Relaxed structures from a DFT study of N on Se's site beside N on Se's site across the layer in free-standing monolayer 2H-WSe2

They can include metastable forms and reference structures, such as a clean host or a free molecule. Learned potentials proposed many of the starting structures, and made any amorphous part.

A slab (N2Se70W36, charge +1, net moment 1 μB), relaxed in HSE06:
108
Lattice="19.7233 0 0 -9.8616 17.0809 0 0 0 19" pbc="T T F"
Se 3.251 1.908 7.818
Se 6.56 1.899 7.836
Se 9.862 1.901 7.84
Se 13.163 1.899 7.835
Se 16.472 1.908 7.817
Se -1.632 4.699 7.816
Se 1.632 4.7 7.817
Se 4.927 4.743 7.846
Se 8.219 4.742 7.838
Se 11.504 4.742 7.837
Se 14.797 4.743 7.845
Se -3.285 7.575 7.836
Se 0 7.566 7.847
Se 3.285 7.575 7.836
Se 6.57 7.59 7.838
Se 9.862 7.594 7.838
Se 13.153 7.59 7.837
Se -4.931 10.44 7.84
Se -1.642 10.429 7.84
Se 1.642 10.429 7.84
Se 4.932 10.44 7.84
Se 8.219 10.439 7.837
Se 11.504 10.439 7.837
Se -6.583 13.294 7.837
Se -3.295 13.287 7.839
Se 0 13.287 7.839
Se 3.295 13.286 7.839
Se 6.583 13.294 7.836
Se 9.862 13.292 7.846
Se -4.953 16.147 7.847
Se -1.648 16.133 7.84
Se 1.648 16.133 7.839
Se 4.954 16.146 7.845
Se -8.251 16.16 7.817
Se 8.252 16.16 7.817
N 0.001 1.904 8.74
W 0 0.006 9.5
W 3.243 0.022 9.5
W 6.568 0.007 9.5
W 9.861 0.004 9.5
W 13.156 0.006 9.499
W 16.481 0.022 9.499
W 1.647 2.843 9.5
W 4.911 2.839 9.501
W 8.208 2.843 9.5
W 11.516 2.844 9.5
W 14.812 2.839 9.499
W 18.078 2.842 9.499
W 0 5.644 9.5
W -3.262 5.676 9.5
W 3.263 5.676 9.501
W 6.578 5.693 9.501
W 9.862 5.696 9.5
W 13.145 5.692 9.5
W -4.926 8.538 9.5
W -1.65 8.525 9.5
W 1.65 8.525 9.5
W 4.925 8.538 9.5
W 8.215 8.539 9.5
W 11.509 8.54 9.5
W -3.285 11.385 9.5
W 0 11.386 9.5
W 3.286 11.385 9.5
W 6.579 11.392 9.5
W 9.862 11.387 9.5
W 13.144 11.391 9.5
W -4.943 14.24 9.5
W -1.649 14.233 9.5
W 1.65 14.233 9.5
W 4.942 14.24 9.499
W -8.219 14.259 9.5
W 8.219 14.258 9.499
N 0.001 1.904 10.259
Se 3.251 1.908 11.183
Se 6.56 1.899 11.165
Se 9.862 1.9 11.16
Se 13.164 1.899 11.164
Se 16.472 1.908 11.181
Se -1.632 4.698 11.183
Se 1.632 4.7 11.184
Se 4.927 4.743 11.155
Se 8.219 4.742 11.163
Se 11.505 4.742 11.163
Se 14.797 4.742 11.154
Se -3.286 7.575 11.164
Se 0 7.565 11.153
Se 3.286 7.575 11.165
Se 6.571 7.591 11.163
Se 9.862 7.594 11.162
Se 13.153 7.59 11.163
Se -4.931 10.44 11.161
Se -1.642 10.429 11.161
Se 1.642 10.43 11.161
Se 4.932 10.44 11.161
Se 8.219 10.439 11.163
Se 11.504 10.439 11.163
Se -6.584 13.294 11.163
Se -3.296 13.287 11.161
Se 0.001 13.287 11.161
Se 3.296 13.287 11.161
Se 6.583 13.294 11.163
Se 9.862 13.292 11.154
Se -4.954 16.146 11.154
Se -1.648 16.133 11.161
Se 1.648 16.134 11.16
Se 4.954 16.147 11.153
Se -8.252 16.16 11.183
Se 8.251 16.16 11.182
